* amorphous Ga-Zn oxide (Ga:Zn = 5:1), O atom (bonded to 2 Ga and 1 Zn; 2.71 Å from the defect) at an O vacancy (charge 0; the missing O was bonded to 2 Ga and 2 Zn; nearest metals Ga at 1.5 Å, Ga at 1.7 Å, Zn at 2.5 Å, Zn at 2.6 Å and Ga at 3.3 Å): r2SCAN meta-GGA (remark: not checked against measurements; a learned potential made the glass; with the core hole its sign may differ) initial-state O 1s core-level binding energy shift relative to the O average in the defect-free film -0.07 eV, O 1s binding energy shift in the initial-state approximation, relative to the same atom without the defect 0.01 eV
* amorphous mixed oxide of indium, gallium and zinc in the atomic proportions 2:2:1, O atom (bonded to 3 In and 1 Ga; 3.63 Å from the defect) at interstitial H (charge -1; as a hydroxyl; nearest metals In at 2.6 Å, In at 2.6 Å, In at 2.8 Å, Zn at 3.1 Å and In at 3.2 Å): r2SCAN meta-GGA (remark: not checked against measurements; a learned potential made the glass; metals trap two of the electrons, and in HSE06 such forms are almost never as stable as charge +1; includes a lasting rearrangement of the glass; without the cell's charged background, about 0.2 eV higher per unit of positive charge; with the core hole its sign may differ) initial-state O 1s core-level binding energy shift relative to the O average in the defect-free film -0.12 eV, O 1s binding energy shift in the initial-state approximation, relative to the same atom without the defect 0.09 eV
* amorphous mixed oxide of indium, gallium and zinc in the atomic proportions 4:2:3, O atom (bonded to 2 In and 2 Zn; 3.02 Å from the defect) at an O vacancy holding one H (charge +1; as H on metal; the missing O was bonded to 2 In and 1 Ga; nearest metals Ga at 1.6 Å, In at 2.1 Å, In at 2.9 Å, In at 3.1 Å and Ga at 3.2 Å): r2SCAN meta-GGA (remark: not checked against measurements; a learned potential made the glass; without the cell's charged background, about 0.2 eV higher per unit of positive charge; with the core hole its sign may differ) initial-state O 1s core-level binding energy shift relative to the O average in the defect-free film -0.20 eV, O 1s binding energy shift in the initial-state approximation, relative to the same atom without the defect -0.06 eV
* amorphous mixed oxide of indium, gallium and zinc in the atomic proportions 1:4:1, O atom (bonded to 2 Ga and 1 Zn; 3.52 Å from the defect) at interstitial H (charge +1; as a hydroxyl; nearest metals Ga at 2.5 Å, Ga at 2.5 Å, Ga at 2.7 Å, Ga at 2.7 Å and Ga at 2.8 Å): r2SCAN meta-GGA (remark: not checked against measurements; a learned potential made the glass; without the cell's charged background, about 0.2 eV higher per unit of positive charge; with the core hole its sign may differ) initial-state O 1s core-level binding energy shift relative to the O average in the defect-free film 0.09 eV, O 1s binding energy shift in the initial-state approximation, relative to the same atom without the defect 0.07 eV
* low-density amorphous structure of InGaZnO$_{4}$ at 5.24 grams per cubic centimetre, O atom (bonded to 1 In, 1 Ga and 1 Zn; 3.17 Å from the defect) at an O vacancy holding two H (charge 0; as two H on metals; the missing O was bonded to 2 In and 2 Zn; nearest metals In at 1.9 Å, In at 2.2 Å, Zn at 2.3 Å, Zn at 2.3 Å and Ga at 3.4 Å): r2SCAN meta-GGA (remark: not checked against measurements; a learned potential made the glass; with the core hole its sign may differ) initial-state O 1s core-level binding energy shift relative to the O average in the defect-free film -0.28 eV, O 1s binding energy shift in the initial-state approximation, relative to the same atom without the defect 0.13 eV
* amorphous In-Ga-Zn oxide (In:Ga:Zn = 5:1:3), O atom (bonded to 3 In and 1 Zn; 3.42 Å from the defect) at interstitial H (charge -1; as a hydroxyl; nearest metals Zn at 2.4 Å, Zn at 2.4 Å, In at 2.7 Å, In at 2.7 Å and Ga at 2.7 Å): r2SCAN meta-GGA (remark: not checked against measurements; a learned potential made the glass; it may ionize in a larger cell; metals trap two of the electrons, and in HSE06 such forms are almost never as stable as charge +1; without the cell's charged background, about 0.2 eV higher per unit of positive charge; with the core hole its sign may differ) initial-state O 1s core-level binding energy shift relative to the O average in the defect-free film 0.24 eV, O 1s binding energy shift in the initial-state approximation, relative to the same atom without the defect 0.13 eV
* Ga-Zn-O in the amorphous phase (Ga:Zn at. ratio 1:5), O atom (bonded to 1 Ga and 3 Zn; 3.14 Å from the defect) at an O vacancy (charge +2; the missing O was bonded to 4 Zn; nearest metals Zn at 2.1 Å, Zn at 2.3 Å, Zn at 2.3 Å, Zn at 2.4 Å and Zn at 2.9 Å): r2SCAN meta-GGA (remark: not checked against measurements; a learned potential made the glass; without the cell's charged background, about 0.2 eV higher per unit of positive charge; with the core hole its sign may differ) initial-state O 1s core-level binding energy shift relative to the O average in the defect-free film 0.74 eV, O 1s binding energy shift in the initial-state approximation, relative to the same atom without the defect 0.35 eV
* In-Ga-O in the amorphous phase (In:Ga at. ratio 1:1), O atom (bonded to 1 In and 2 Ga; 3.31 Å from the defect) at an O vacancy (charge +2; the missing O was bonded to 1 In and 2 Ga; nearest metals Ga at 1.7 Å, Ga at 1.8 Å, In at 2.1 Å, Ga at 3.0 Å and Ga at 3.2 Å): r2SCAN meta-GGA (remark: not checked against measurements; a learned potential made the glass; without the cell's charged background, about 0.2 eV higher per unit of positive charge; with the core hole its sign may differ) initial-state O 1s core-level binding energy shift relative to the O average in the defect-free film 0.12 eV, O 1s binding energy shift in the initial-state approximation, relative to the same atom without the defect 0.03 eV